Computed values

Tl$_{2}$SnF$_{6}$ (P-3m1) / DD-RSH-CAM with spin-orbit coupling / computed E$_{gap}$: 7.0 eV
NaCa$_{2}$P (R-3m) / DFT-HSE06 / density ρ: 1.53 g/cm^3 / ΔE vs. competing phases: 86 meV atom⁻¹
PdGa$_{2}$S$_{4}$ (I4/m) / DFT-r2SCAN / E$_{f}$: -0.7 eV per atom
PbHg2Br2 (Pnma) / r²SCAN+rVV10 / net magnetic moment μ: 0.0 μB/atom
MnCuAs (Pnma) / DFT-PBE / density ρ: 7.23 g/cm^3 / ΔE vs. competing phases: 135 meV atom⁻¹ / cohesive energy per atom: 3.50 eV per atom / density of states at the Fermi level: 0.06 per eV per atom
Sc$_{2}$CoIn (P4/mmm) / DFT-r2SCAN / volume: 19 Å3/atom
CuMn2(HAsO4)2(OH)2 (P21/c) / DFT-r2SCAN / volume: 11 Å3/atom
MnSb$_{2}$ (I4/mcm) / DFT-PBE / density ρ: 7.81 g/cm^3 / ΔE vs. competing phases: 82 meV atom⁻¹ / cohesive energy per atom: 3.02 eV per atom / density of states at the Fermi level: 0.51 per eV per atom
NaLaS$_{2}$ (R-3m) / DFT-HSE06 / computed direct gap E$_{g}$^dir: 3.81 eV
K3Ag3As2 (R-3m) / DFT-r2SCAN / net magnetic moment μ: 0.0 μB/atom
Ba$_{2}$LuBiO$_{6}$ (R-3) / DFT-r2SCAN / volume: 16 Å3/atom
NaLaGe (Pnma) / DFT-r2SCAN / volume: 27 Å3/atom
YPtAs (P6$_{3}$/mmc) / DFT-PBE / volume: 21 Å3/atom
Y$_{2}$Ni$_{2}$Sn (Immm) / DFT-PBE / E$_{f}$: -0.6 eV per atom
Li2NiO2F (Immm) / r²SCAN+U / maximum atomic magnetic moment μ$_{max}$: 1.02 Bohr magnetons / J$_{s}$: 0.00 T / magnetic energy difference ΔE = E$_{other}$ − E$_{FM}$ (lowest-energy other order): -41 meV per magnetic atom
NiAs-type PtSb (P6$_{3}$/mmc), compare: mixture / RPBE / E$_{g}$ (RPBE): 0.00 eV; vs experimental value: band gap = 0 eV (B8_1, a metal, no gap)